First-principles data

1. monoclinic KEu₂F₈ (space group C2/m): r²SCAN closest Eu–F contact distance 2.24 angstrom, closest K–F contact distance 2.77 angstrom
2. chalcopyrite MgGeSb₂: r²SCAN+rVV10 closest Ge–Sb contact distance 2.64 angstrom, closest Mg–Sb contact distance 2.81 angstrom
3. cubic Mo₃Mn₃C (space group Fd-3m): r²SCAN closest Mo–C contact distance 2.12 angstrom, nearest-neighbour spacing d(Mn–Mn) 2.45 angstrom
4. triclinic SrAs₂S₄ (space group P1): r²SCAN+rVV10 closest As–S contact distance 2.16 angstrom, closest Sr–S contact distance 2.92 angstrom
5. NaAcTiO4 (space group P4/nmm): r²SCAN closest Ti–O contact distance 1.73 angstrom, closest Na–O contact distance 2.28 angstrom, closest Ac–O contact distance 2.55 angstrom
6. tetragonal Zr₂Ni₉Sn (space group P4/mmm): r²SCAN nearest-neighbour spacing d(Ni–Ni) 2.61 angstrom, closest Ni–Sn contact distance 2.61 angstrom, closest Zr–Ni contact distance 2.62 angstrom
7. rhombohedral MgZr₃Ir₄ (space group R-3m): r²SCAN closest Zr–Ir contact distance 2.73 angstrom, closest Mg–Ir contact distance 2.86 angstrom
8. monoclinic Li₃RaSb₂ (space group C2/m): r²SCAN+rVV10 closest Li–Sb contact distance 2.77 angstrom, nearest-neighbour spacing d(Li–Li) 2.84 angstrom, closest Ra–Sb contact distance 3.63 angstrom
9. hexagonal LaPdZn (space group P6₃/mmc): r²SCAN closest Pd–Zn contact distance 2.58 angstrom, closest La–Pd contact distance 3.24 angstrom
10. trigonal KFe(SO₄)₂ (space group P-3): r²SCAN+U closest S–O contact distance 1.45 angstrom, closest Fe–O contact distance 2.00 angstrom, closest K–O contact distance 2.91 angstrom
11. BaPdPtGa2 (space group I-4m2): r²SCAN closest Pd–Ga contact distance 2.51 angstrom, closest Pt–Ga contact distance 2.51 angstrom, closest Ba–Ga contact distance 3.52 angstrom
12. hexagonal BaTiS₃ (space group P6₃/mmc): r²SCAN closest Ti–S contact distance 2.43 angstrom, closest Ba–S contact distance 3.39 angstrom
13. LaAsSe (space group P21/m): r²SCAN+rVV10 nearest-neighbour spacing d(As–As) 2.58 angstrom, closest La–Se contact distance 3.01 angstrom
14. monoclinic (NH₄)₂PO₃F·H₂O (space group P2₁/c): r²SCAN+rVV10 closest H–O contact distance 0.98 angstrom, closest N–H contact distance 1.03 angstrom, closest P–O contact distance 1.51 angstrom, closest P–F contact distance 1.60 angstrom
15. monoclinic Sr₂MnNbO₆ (space group C2/c): r²SCAN+U closest Nb–O contact distance 1.91 angstrom, closest Mn–O contact distance 1.94 angstrom, closest Sr–O contact distance 2.56 angstrom
16. monoclinic Ca₂Mg₃In₂ (space group C2/m): r²SCAN closest Mg–In contact distance 2.87 angstrom, closest Ca–In contact distance 3.22 angstrom
17. orthorhombic LaYPd₄Ga₂ (space group Pmc2₁): r²SCAN closest Pd–Ga contact distance 2.55 angstrom, closest Y–Pd contact distance 2.99 angstrom, closest La–Ga contact distance 3.07 angstrom
18. (Cl3)(AsF6) (space group P21/c): r²SCAN+rVV10 closest As–F contact distance 1.72 angstrom, nearest-neighbour spacing d(Cl–Cl) 2.00 angstrom
19. tetragonal Y₃ScRu₄ (space group P4/mmm): r²SCAN closest Sc–Ru contact distance 2.82 angstrom, closest Y–Ru contact distance 2.92 angstrom
20. rhombohedral PbTiS₂ (space group R-3m): r²SCAN closest Ti–S contact distance 2.44 angstrom, closest Pb–S contact distance 2.93 angstrom
21. monoclinic Y₄Ni₁₁In₂₀ (space group C2/m): r²SCAN nearest-neighbour spacing d(Ni–Ni) 2.58 angstrom, closest Ni–In contact distance 2.61 angstrom, closest Y–Ni contact distance 3.11 angstrom, closest Y–In contact distance 3.14 angstrom
22. orthorhombic GaS (space group Pnnm): r²SCAN closest Ga–S contact distance 2.32 angstrom
23. rhombohedral Cs₂Mg₃AcF₁₂ (space group R-3m): r²SCAN closest Mg–F contact distance 1.97 angstrom, closest Ac–F contact distance 2.49 angstrom, closest Cs–F contact distance 2.89 angstrom
24. hexagonal LuPdSn (space group P-62m): r²SCAN closest Pd–Sn contact distance 2.76 angstrom, closest Lu–Pd contact distance 2.99 angstrom